{"compound": "Al substituting for Ti in a TiN(111)/monoclinic HfO2(001)/TiN(111) stack", "system": "in the outermost electrode layer at interface 1, site coordinated by 1 Hf, 3 N and 1 O, areal density 6.3×10¹³ cm⁻²", "method": "DFT-r2SCAN", "remark": "one site in one model", "d(Al–N), shortest bond of the Al atom [Å]": 1.99, "Bader partial charge of Al [e]": 1.34}